Simulation summary

At the r2SCAN+rVV10 level, TaAs(103) on an InF3(10-14) substrate (remark: this method failed a lab check: work of separation) shows a work of interfacial separation of 1.05 J/m^2. According to r2SCAN+rVV10, LaLuO3(100) on a cubic CdS(110) substrate has a work of interfacial separation of 1.17 J/m^2, a shortest interatomic distance across the interface of 2.18 angstrom and an interface dipole Δ of -0.949 eV. At the r2SCAN+rVV10 level, NaBr(100) on a CdSnAs2(110) substrate, lattice match 3 shows a work of interfacial separation of 0.292 J/m^2, a shortest interatomic distance across the interface of 2.89 angstrom and an interface dipole Δ of -0.617 eV. At the r2SCAN+rVV10 level, P2O5(100) on a CuAlTe2(110) substrate shows a work of interfacial separation of 0.0928 J/m^2, a shortest interatomic distance across the interface of 2.02 angstrom and an interface dipole Δ of -0.963 eV. According to r2SCAN+rVV10, Zr3AlN(010) on a RuSi(110) substrate (remark: this method failed a lab check: work of separation) has a work of interfacial separation of 4.42 J/m^2. According to r2SCAN+rVV10, Cu(111) on an Al2O3(01−12) (corundum structure) substrate (remark: this method failed a lab check: a work of adhesion's change between two substrates) has a work of separation (WoS) of 1.15 J/m^2, an adhesion energy Wad (capped at twice the metal's surface energy) of 1.15 J/m^2 and a contact angle θ of 112 deg. Experimentally, Cu on Al2O3 has a work of adhesion of 0.49 J/m² (liquid metal, at metal's melting point). According to r2SCAN+rVV10, AlAs(110) on an YScO3(001) substrate has a work of interfacial separation of 2.03 J/m^2, a shortest interatomic distance across the interface of 1.83 angstrom and an interface dipole Δ of 1.72 eV. At the r2SCAN+rVV10 level, I4/mmm Na2HgO2(001) on P-6m2 GaSe(0001) shows a work of interfacial separation of 0.261 J/m^2, a shortest interatomic distance across the interface of 3.04 angstrom and an interface dipole Δ of -0.357 eV. At the r2SCAN+rVV10 level, Y2O3(110) on a tetragonal HfO2(100) substrate shows a work of interfacial separation of 3.17 J/m^2, a shortest interatomic distance across the interface of 2.08 angstrom and an interface dipole Δ of -1.33 eV. According to r2SCAN+rVV10, P63/mmc Ta2AlC(0001) on Fm-3m Li3Sb(110), fit 3 (remark: this method failed a lab check: work of separation) has a work of interfacial separation of 2.30 J/m^2. According to r2SCAN+rVV10, SnO2(100) on a TiO2(101) (I41/amd) substrate has a work of interfacial separation of 0.941 J/m^2, a shortest interatomic distance across the interface of 1.74 angstrom and an interface dipole Δ of 1.06 eV. At the r2SCAN+rVV10 level, CdF2(110) on a Ca2Nb2O7(110) substrate shows a work of interfacial separation of 1.08 J/m^2, a shortest interatomic distance across the interface of 2.07 angstrom and an interface dipole Δ of -0.0252 eV. According to r2SCAN+rVV10, PdS(101) on a BeSe(110) substrate has a work of interfacial separation of 1.03 J/m^2, a shortest interatomic distance across the interface of 2.10 angstrom and an interface dipole Δ of 0.335 eV. According to r2SCAN+rVV10, KCl(100) on a SrS(100) substrate has a work of interfacial separation of 0.657 J/m^2, a shortest interatomic distance across the interface of 3.07 angstrom and an interface dipole Δ of -0.759 eV. At the r2SCAN+rVV10 level, R-3m PdCoO2(0001) on R-3c TeO3(0001) (remark: this method failed a lab check: work of separation) shows a work of interfacial separation of 3.53 J/m^2. According to r2SCAN+rVV10, Fm-3m AgBr(100) on I4/mcm Ba3TiS5(001) has a work of interfacial separation of 0.952 J/m^2, a shortest interatomic distance across the interface of 2.37 angstrom and an interface dipole Δ of 1.15 eV. At the r2SCAN+rVV10 level, AlN(11-20) on an YScO3(110) substrate shows a work of interfacial separation of 2.69 J/m^2, a shortest interatomic distance across the interface of 1.76 angstrom and an interface dipole Δ of 2.02 eV. According to r2SCAN+rVV10, BaSnO3(100) on a Sr2Ta2O7(010) substrate, lattice match 2 has a work of interfacial separation of 1.26 J/m^2, a shortest interatomic distance across the interface of 2.11 angstrom and an interface dipole Δ of 0.495 eV. At the r2SCAN+rVV10 level, P-6m2 TaN(10-10) on P6422 TaSi2(0001) shows a work of interfacial separation of 2.60 J/m^2, a shortest interatomic distance across the interface of 1.82 angstrom and an interfacial contact potential of 1.26 eV. At the r2SCAN+rVV10 level, Au(111) on YAlO3(001) (orthorhombic perovskite structure) (remark: this method failed a lab check: a work of adhesion's change between two substrates) shows a work of separation (WoS) of 0.870 J/m^2, an adhesion energy Wad (capped at twice the metal's surface energy) of 0.871 J/m^2 and a contact angle θ of 107 deg. According to r2SCAN+rVV10, LaScO3(100) on an YScO3(001) substrate has a work of interfacial separation of 2.90 J/m^2, a shortest interatomic distance across the interface of 2.06 angstrom and an interface dipole Δ of 0.0668 eV. At the r2SCAN+rVV10 level, Pd3P2S8(0001) on a hexagonal BN(0001) substrate shows a work of interfacial separation of 0.133 J/m^2, a shortest interatomic distance across the interface of 3.14 angstrom and an interface dipole Δ of 0.0828 eV. At the r2SCAN+rVV10 level, CuBr(110) on a LaRhO3(001) substrate shows a work of interfacial separation of 1.51 J/m^2, a shortest interatomic distance across the interface of 1.86 angstrom and an interface dipole Δ of 0.861 eV. At the r2SCAN+rVV10 level, Hf(0001) on a Na2O(111) substrate (remark: this method failed a lab check: work of separation) shows a work of interfacial separation of 0.453 J/m^2. At the r2SCAN+rVV10 level, Cu3Al(100) on a MgF2(100) substrate (remark: this method failed a lab check: work of separation) shows a work of interfacial separation of 0.373 J/m^2. According to r2SCAN+rVV10, Nb2B3(010) on a KTaO3(110) substrate (remark: this method failed a lab check: work of separation) has a work of interfacial separation of 1.90 J/m^2. According to r2SCAN+rVV10, Mg3Sb2(0001) on a La2O2S(0001) substrate, lattice match 2 has a work of interfacial separation of 0.858 J/m^2, a shortest interatomic distance across the interface of 1.98 angstrom and an interface dipole Δ of 0.886 eV. According to r2SCAN+rVV10, RbAlF4(001) on a Ca2Ge(001) substrate has a work of interfacial separation of 0.136 J/m^2, a shortest interatomic distance across the interface of 3.46 angstrom and an interface dipole Δ of -1.02 eV. At the r2SCAN+rVV10 level, Li2O(111) on a WS2(0001) substrate shows a work of interfacial separation of 0.409 J/m^2, a shortest interatomic distance across the interface of 2.60 angstrom and an interface dipole Δ of -0.505 eV. According to r2SCAN+rVV10, Bi2In4S9(001) on a Bi2S3(100) substrate has a work of interfacial separation of 0.599 J/m^2, a shortest interatomic distance across the interface of 2.69 angstrom and an interface dipole Δ of 0.220 eV. At the r2SCAN+rVV10 level, BaZnO2(0001) on a 4H SiC(10-10) substrate shows a work of interfacial separation of 3.27 J/m^2, a shortest interatomic distance across the interface of 1.64 angstrom and an interface dipole Δ of -2.21 eV. At the r2SCAN+rVV10 level, Fm-3m BaF2(110) on Pnma BaCeO3(001) shows a work of interfacial separation of 0.816 J/m^2, a shortest interatomic distance across the interface of 2.41 angstrom and an interface dipole Δ of 0.105 eV.